At the LAK on r2SCAN geometries level, a Zn atom (bonded to 4 O; 3.77 Å from the defect) at interstitial H (charge -1; as H on metal; nearest metals Ga at 1.6 Å, Zn at 2.0 Å, Ga at 2.6 Å, Zn at 3.1 Å and In at 3.2 Å) in underdense amorphous InGaZnO4 of density 5.53 g/cm³ (remark: such values missed their lab check; a learned potential made the glass; usually not the lowest form at this charge) shows a zinc-67 quadrupolar coupling C_Q of 14.2 MHz.
At the HSE06 on r2SCAN geometries level, a Zn atom (bonded to 4 O; 4.00 Å from the defect) at interstitial H (charge +1; as a hydroxyl; nearest metals Zn at 2.5 Å, Zn at 2.7 Å, In at 2.7 Å, Zn at 2.7 Å and Ga at 2.8 Å) in amorphous InGaZnO_x (In/Ga/Zn molar ratio 1/3/6) (remark: such values missed their lab check; a learned potential made the glass; includes a lasting rearrangement of the glass) shows a zinc-67 quadrupolar coupling C_Q of -18.4 MHz.
According to HSE06 on r2SCAN geometries, a Zn atom (bonded to 4 O; 3.49 Å from the defect) at an O vacancy holding two H (charge +2; as one H on metal and a hydroxyl; the missing O was bonded to 1 In and 3 Zn; nearest metals Zn at 1.9 Å, Zn at 2.2 Å, In at 2.3 Å, Zn at 2.8 Å and Zn at 3.1 Å) in amorphous In-Zn-O with In:Zn = 1:5 (remark: such values missed their lab check; a learned potential made the glass) has a zinc-67 quadrupolar coupling C_Q of 13.9 MHz.
At the LAK on r2SCAN geometries level, a Zn atom (bonded to 5 O at 1.98 to 2.42 Å) in amorphous In-Ga-Zn oxide (In:Ga:Zn = 3:1:2) (defect-free, quenched sample 5) (remark: such values missed their lab check; a learned potential made the glass; the sign means little, as η is near 1) shows a zinc-67 quadrupolar coupling C_Q of -8.0 MHz.